DFT results

Formula, Symmetry, Method, Result
AlDyO3 (100), "Pnma, no. 62", r2SCAN+rVV10, specific surface energy 2.00 J/m^2
Sn4Rh6Ca, "P-6m2, no. 187", r2SCAN+rVV10, cell volume per atom 18.0 A^3/atom
Zr2HfN3, "P-3m1, no. 164", r2SCAN, cell volume per atom 11.9 A^3/atom
ZnSn2Sb3, P-4m2, r2SCAN+rVV10, cell volume per atom 25.9 A^3/atom
Co2YSi2, "I4/mmm, no. 139", r2SCAN+rVV10, cell volume per atom 14.3 A^3/atom
Ni3MnGe2, "P21/m, no. 11", r2SCAN, magnetization M 0.00 μB/atom
Bi8La10O27, "P1, no. 1", r2SCAN, "maximum thickness-extensional electromechanical coupling k_t² 1.44 %; piezoelectric charge coefficient d_33 along the direction of its maximum 4.5 pC/N; highest longitudinal piezoelectric stress constant 0.44 C m⁻²; maximum effective transverse piezoelectric coefficient e31,f 0.15 C m⁻²; maximum piezoelectric voltage constant g_33 31.9 mV m/N; highest thin-film figure of merit for energy harvesting (e31,f²/ε) 0.2 GPa"
In9Ni4Sm11, "Cmmm, no. 65", r2SCAN, mass per unit volume 8.15 g/cc; signed distance to the hull of all other phases (positive above) -8 meV atom⁻¹; Fermi-level density of states 0.54 per eV per atom
ZnPdDy (20-21), "P-62m, no. 189", r2SCAN, specific surface energy 1.25 J/m^2
TaAs2, "C2/m, no. 12", r2SCAN, calculated band gap E_g 0.00 eV
MnV2O5, Cmcm, r2SCAN, bulk modulus B_0 109 GPa
Hf2BN, "Cmcm, no. 63", r2SCAN, mass per unit volume 12.91 g/cc; signed distance to the hull of all other phases (positive above) 63 meV atom⁻¹; E_coh 7.27 eV atom⁻¹; Fermi-level density of states 0.24 per eV per atom